Compound  Space group  Case  Theory  Remark  Result
HfTa2Ge2  P4/mbm  [110] axis strained uniaxially by +1%  DFT-PBEsol  -  average DOS within approximately ±0.2 eV of the Fermi level 0.278 states/eV per atom; E(ε) − E(0) 1.291 meV atom⁻¹; stress along the uniaxial loading direction (positive for tension) 2.401 GPa
Y2AuPt3  P4mm  constrained to the Y2AuAg3 lattice  DFT-HSE06  doubtful  average DOS within approximately ±0.2 eV of the Fermi level 0.369 states/eV per atom